Formula & Space group & Theory & Result \\
\hline
Li2FeSiO4 & P-42c & r²SCAN+U & density 3.33 g cm⁻³; ΔE vs. competing phases 103 meV/atom \\
LiTlMoO4 & Cm & DFT (r2SCAN) & density 4.92 g cm⁻³; ΔE vs. competing phases 1 meV/atom; cohesion energy 4.95 eV per atom \\
LaAcUO₆ & P3m1 & DFT (r2SCAN) & density 8.63 g cm⁻³; ΔE vs. competing phases 3 meV/atom; cohesion energy 6.97 eV per atom \\
HfTaFe₂Sb₂ & I4̄2d & DFT (PBE) & density 10.79 g cm⁻³; ΔE vs. competing phases 10 meV/atom; cohesion energy 5.28 eV per atom; N(EF) 0.90 per eV per atom \\
CoPtO₃ & Fdd2 & r²SCAN+U & density 8.48 g cm⁻³; ΔE vs. competing phases 153 meV/atom \\
ordered CaGa₁.₅Al₀.₅ & P3m1 & DFT (r2SCAN) & density 4.10 g cm⁻³; cohesion energy 3.25 eV per atom; N(EF) 0.11 per eV per atom \\
Li₇Ni₂N₃ & P6/mmm & DFT (r2SCAN) & density 2.67 g cm⁻³; cohesion energy 3.31 eV per atom \\
Sr₄SiI₂Br₂ & C2/m & r²SCAN+rVV10 & density 3.84 g cm⁻³; cohesion energy 3.66 eV per atom \\